Computed values

We ran r²SCAN+rVV10 on the band of the torsion of OH bonded to Si (one mode per cell) at the reacting site before the step O-HfCl3* + H2Se → O-HfCl2(SeH)* + HCl (earlier: HfCl4 binds at O-H and loses Cl as HCl) on (101) surface of α-cristobalite SiO2 with 4.9 Q³ silanols/nm² (lateral cell size 1.6 nm²) (remark: not checked against measurements) and found that its IR intensity per cell with the field normal to the surface is 3.5 km/mol.